First-principles data

According to transition-state theory on HSE06-D3(BJ)//r²SCAN+rVV10, the reaction Si-H* + MoOCl4 → Si-MoOCl3* + HCl (ligand exchange on a hydrogen-ended surface) on H-saturated Si(100)-(2×1) dimer surface, one H per dimer atom (surface cell area 1.18 nm²) (remark: not checked against measurements; a higher saddle may lie on the way; its electronic state is in doubt; the path was followed in a higher electronic state) has a log10 of the rate of crossing the barrier in s⁻¹ (from the gas at 1 Torr, per free site, 100 °C) of 0.6, a log10 of the rate of crossing the barrier in s⁻¹ (from the gas at 1 Torr, per free site, 200 °C) of 0.6, a log10 of the rate of crossing the barrier in s⁻¹ (from the gas at 1 Torr, per free site, 300 °C) of 0.7 and a log10 of the rate of crossing the barrier in s⁻¹ (from the gas at 1 Torr, per free site, 400 °C) of 0.8.

At the transition-state theory on RPBE//r²SCAN+rVV10 level, the etch step (*O)Si(OH)3 + H2O(g) → *OH + Si(OH)4(g) (H2O breaking the last Si-O back bond, with a neighbouring group of the surface as the proton's relay; once the site has reacted with 1 H2O) on α-quartz SiO2(0001) with 9.7 geminal silanols per nm² (1.44 nm² cell) (remark: r2SCAN+rVV10 missed its lab check on barriers; a higher saddle may lie on the way) shows a log10 of the rate of crossing the barrier in s⁻¹ (from the gas at 1 Torr, per free site, 25 °C) of -28.4, a log10 of the rate of crossing the barrier in s⁻¹ (from the gas at 1 Torr, per free site, 250 °C) of -15.8, a log10 of the rate of crossing the barrier in s⁻¹ (from the gas at 1 Torr, per free site, 600 °C) of -9.0, a log10 of the rate constant of crossing the barrier in s⁻¹ (from the adsorbed state, 25 °C) of -21.3 and a log10 of the rate constant of crossing the barrier in s⁻¹ (from the adsorbed state, 250 °C) of -7.1.